First-principles data

Task: estimate the LAK on r2SCAN geometries result for an O atom (bonded to 1 In, 1 Ga and 1 Zn; 3.50 Å from the defect) at an O vacancy holding two H (charge 0; as two H on metals; the missing O was bonded to 4 In; nearest metals In at 2.1 Å, In at 2.3 Å, In at 2.3 Å, In at 2.5 Å and Zn at 3.5 Å) in amorphous InGaZnO4 with a low mass density of 5.53 g cm⁻³ (remark: such values missed their lab check; a learned potential made the glass; the structure isn't a minimum in HSE06).
Answer: ¹⁷O quadrupole coupling C_Q (eQV_zz/h) 5.29 MHz